crystal, symmetry, system, theory, result
tetragonal Au₄BiPd₄, #139, -, r2SCAN, density of states within about 0.2 eV of the Fermi level 0.357 states/eV per atom
Cd5Hg2Se7, P1, "neutral Hg vacancy (site 1 of 2), 28-atom cell, from the pure elements", PBEsol, defect formation energy 2.4 eV